Simulation summary

Calculations on Sb [Pm-3m] with DFT-r2SCAN yield a Poisson's ratio (Hill average) of 0.312, a longitudinal speed of sound in a polycrystal of 3.813 km/s, a transverse speed of sound in a polycrystal of 1.992 km/s and an elastic Debye temperature of 215.0 K. When Sb (R-3m) is measured, the Poisson's ratio is 0.251, the longitudinal speed of sound is 3.14 km/s (298 K) and the Debye temperature is 204 K (calorimetric, heat capacity fit). When Sb (α-As type, R-3m) is measured, the transverse speed of sound is 1800 m/s.
Calculations on trigonal ordered Cd₀.₅Hg₀.₅Te [#156] (under uniaxial strain of +1.2% in the [11̄00] direction) with DFT-PBE yield an energy relative to the unstrained cell of 0.465 meV/atom and a uniaxial stress, positive in tension of 0.411 GPa.